methylated amorphous SiO2 (a model of SiOCH), with 2.8 Si-CH3 and 1.4 OH per nm², (1,3-cyclohexadiene)(methylcyclopentadienyl)iridium adsorbed, 1.45 nm² cell by ωB97M-V//r²SCAN+rVV10 (remark: not checked against measurements; one patch of a glass that a learned potential made; the slab may have a lower form) → molecular adsorption energy (negative if bound) -0.88 eV
amorphous Al2O3 with 7.2 OH per nm², MoO2Cl2 adsorbed on a full inhibitor layer of trimethoxy(phenyl)silane (bound by SiPh(OMe)3 + H* → SiC8H11O2* + CH4O; 1.8 per nm²), 1.11 nm² cell by transition-state theory on r²SCAN+rVV10 (remark: not checked against measurements; one patch of a glass that a learned potential made; the slab has a lower form; with estimated vibrations) → molecular desorption activation energy from the local Arrhenius slope at 400 °C 0.81 eV, base-10 logarithm of the Arrhenius A factor for non-dissociative desorption in s⁻¹ at 400 °C 18.5, log10 of the rate coefficient for molecular desorption in s⁻¹ at 250 °C 10.7, log10 of the rate coefficient for molecular desorption in s⁻¹ at 400 °C 12.4
amorphous HfO<sub>2</sub> with 6.7 × 10¹⁴ F atoms/cm², reaction Hf(MeCp)2Me(OMe) → Hf(MeCp)2(OMe)* + Me* (Hf(MeCp)2Me(OMe) = methoxo(methyl)bis(methylcyclopentadienyl)hafnium), 1.19 nm² cell, gas at 10 Pa by transition-state theory on ωB97M-V//r²SCAN+rVV10 (remark: r2SCAN+rVV10 missed its lab check on sticking probabilities; a lower path may exist; crowded by its periodic images; one patch of a glass that a learned potential made; the product can fall back, so it assumes a further step that takes 1 s; the slab has a lower form) → lg(r<sub>net</sub> / s⁻¹) per site, competing pathways excluded, T = 150 °C -6.3, lg(r<sub>net</sub> / s⁻¹) per site, competing pathways excluded, T = 250 °C -5.0, lg(r<sub>net</sub> / s⁻¹) per site, competing pathways excluded, T = 350 °C -4.4, lg(r<sub>net</sub> / s⁻¹) per site, competing pathways excluded, T = 450 °C -5.7
bare W(110), reaction [C4H10O3P]H* + MoF6 → [C4H10O3P]MoF5* + HF at a full inhibitor layer of butylphosphonic acid (bound by BuPO3H2 → PC4H10O3* + ½ H2; 5.4 per nm²), 1.48 nm² cell by rev-vdW-DF2//r²SCAN+rVV10 (remark: not checked against measurements; an unconfirmed saddle; its electronic state is in doubt; the adsorbed precursor is ionized, so this holds only at about one per cell) → activation barrier from the adsorbed state 1.28 eV
pristine TiN(100), reaction [C4H9S]* + InMe3 → Me* + [C4H9S]InMe2 (InMe3 = trimethylindium) at a full inhibitor layer of butanethiol (bound by BuSH → C4H9S* + ½ H2; 5.6 per nm²), 1.78 nm² cell by optB88-vdW//r²SCAN+rVV10 (remark: not checked against measurements; in the adsorbed product the ligand only bridges to the surface; other bonds change too; the reference layer relaxed to a lower form) → final-state energy with products adsorbed, relative to reactants at infinite separation 1.14 eV
amorphous Si<sub>3</sub>N<sub>4</sub> surface with 4.3 NH<sub>2</sub> nm⁻² and 4.3 NH nm⁻², reaction [C6H5O]* + Hf(NMe2)4 → NMe2* + [C6H5O]Hf(NMe2)3 (Hf(NMe2)4 = tetrakis(dimethylamido)hafnium) at a full inhibitor layer of phenol (bound by phenol → C6H5O* + H*; 1.7 per nm²), 1.16 nm² cell, gas at 10 Pa by transition-state theory on rev-vdW-DF2//r²SCAN+rVV10 (remark: not checked against measurements; from a constrained structure, not a true saddle; its edge-sharing tetrahedra may be unusually reactive; one patch of a glass that a learned potential made; the slab has a lower form; with estimated vibrations) → lg(r<sub>net</sub> / s⁻¹) per site, competing pathways excluded, T = 150 °C -17.4, lg(r<sub>net</sub> / s⁻¹) per site, competing pathways excluded, T = 250 °C -15.0, lg(r<sub>net</sub> / s⁻¹) per site, competing pathways excluded, T = 350 °C -13.3
clean c-TaN(100), distorted, reaction MoCl5 → MoCl4* + Cl* at a full inhibitor layer of (dimethylamino)trimethylsilane (bound by SiMe3(NMe2) → SiC5H14N* + ½ H2; 1.9 per nm²), less one molecule per cell,, 1.54 nm² cell, gas at 10 Pa by transition-state theory on rev-vdW-DF2//r²SCAN+rVV10 (remark: not checked against measurements; its electronic state is in doubt; the ideal slab's distortion is peculiar to this cell; with estimated vibrations) → Arrhenius activation energy referenced to the adsorbed state at 400 °C 0.81 eV, base-10 logarithm of the unimolecular rate constant from the adsorbed state in s⁻¹ at 400 °C 7.2, log k<sub>b</sub> (base 10, backward reaction, s⁻¹) at 400 °C 6.6, log10(r<sub>fwd</sub> / s⁻¹) per site at 400 °C, reverse reaction neglected 4.1
Ru(0001), with a quarter layer of O in hcp hollows (2×2), reaction Hf(NMe2)4 → C8H23HfN4* + H* (by C-H scission, on the surface's metal atoms; Hf(NMe2)4 = tetrakis(dimethylamido)hafnium) at a full inhibitor layer of aniline (bound by aniline → C6H6N* + ½ H2; 4.0 per nm²), 1.76 nm² cell, gas at 10 Pa by transition-state theory on optB88-vdW//r²SCAN+rVV10 (remark: not checked against measurements; a product has no bond to the surface, and might desorb; assumes that the H is carried off; with estimated vibrations) → lg(r<sub>net</sub> / s⁻¹) per site, competing pathways excluded, T = 150 °C -13.7, lg(r<sub>net</sub> / s⁻¹) per site, competing pathways excluded, T = 250 °C -12.2, lg(r<sub>net</sub> / s⁻¹) per site, competing pathways excluded, T = 350 °C -11.1
Mo(110) + (2×1)-O(3-fold hollow) at θ = 1/2, reaction MoO2Cl2 → MoO2Cl* + Cl*, 1.12 nm² cell by RPBE//r²SCAN+rVV10 (remark: not checked against measurements; other bonds change too; the path was followed in a higher electronic state) → final-state energy with products adsorbed, relative to reactants at infinite separation -0.08 eV
hydroxyl-covered hexagonal La<sub>2</sub>O<sub>3</sub>(0001) (OH coverage 10.0 nm⁻²), reaction Ru(dmbd)(CO)3 → Ru(dmbd)(CO)2* + CO (Ru(dmbd)(CO)3 = tricarbonyl(2,3-dimethylbutadiene)ruthenium), 1.20 nm² cell, gas at 10 Pa by transition-state theory on rev-vdW-DF2//r²SCAN+rVV10 (remark: not checked against measurements; the slab has a lower form; the surface has many forms, and lower ones may exist) → Arrhenius activation energy for product desorption into the gas phase at 250 °C 0.12 eV, common logarithm of k<sub>des</sub> in s⁻¹ for the volatile product at 250 °C 12.7
clean copper (100) surface, reaction Ru(tmm)(CO)3 → Ru(tmm)(CO)2* + CO* (Ru(tmm)(CO)3 = tricarbonyl(trimethylenemethane)ruthenium), 1.01 nm² cell, gas at 10 Pa by transition-state theory on r²SCAN+rVV10 (remark: this method missed its lab check on sticking probabilities; a higher saddle may lie on the way; the adsorbed molecule has a nearly broken bond) → Arrhenius activation energy referenced to the adsorbed state at 250 °C 0.84 eV, log10 A (s⁻¹), reaction from the adsorbed state, 250 °C 12.6, base-10 logarithm of the unimolecular rate constant from the adsorbed state in s⁻¹ at 250 °C 4.6, log10(r<sub>fwd</sub> / s⁻¹) per site at 250 °C, reverse reaction neglected 4.0
Si(100)-(2×1), with one NH2 and one H on each dimer, and every NH2 on the same side of the row, reaction Si-H* + MoOCl4 → Si-(MoOCl4·H)*, 1.18 nm² cell by r²SCAN+rVV10 → interatomic distance across the newly formed H–Mo bond in the relaxed product 1.70 Å, interatomic distance across the newly formed O–Si bond in the relaxed product 1.65 Å